Compound, Symmetry, measured, Theory, B_0 [GPa]
C₂LuMn, "P6₃/mmc, hexagonal", -, GGA-PBEsol, 182
AlMn₄Ti₄, "R3̄, rhombohedral", -, r²SCAN, 57
LaMoN₃, "R3c, rhombohedral", -, GGA-PBEsol, 169
Mg₂(CH₂O₂N)(BO₃), "Ama2, orthorhombic", -, r²SCAN, 49
O₇Pt₂Rh₃, "P3, trigonal", -, r²SCAN, 212
Al₂GeS, "I4̄2d, tetragonal", -, r²SCAN, 69
Gd2Mn2O7, Imma, -, r2SCAN+U, 198
Hg₄MgS₈Zn₃, "P4̄, tetragonal", -, r2SCAN+rVV10, 69
B₂Ni₅Ti₃, "P4/mbm, tetragonal", -, r²SCAN, 206
Cs₄Cu₅F₂₄Hf₂Zn, "C2/m, monoclinic", -, r2SCAN+U, 40
La₂O₃, "Pnma, orthorhombic", "La2O3 (A-type hexagonal, P-3m1): bulk modulus = 113 GPa", r²SCAN, 108
CsCuHfS₃, "P2₁/m, monoclinic", -, r²SCAN, 41
CdFe₄O₁₂V₂, "P6₃/mmc, hexagonal", -, r2SCAN+U, 141
Mn₃RuSi₄, "R3, rhombohedral", -, r²SCAN, 189
Sc3Ni5Cu7Cd3, P3m1, -, r2SCAN+rVV10, 144
Cs4GeO3(NH2)2, P21/c, -, r²SCAN, 20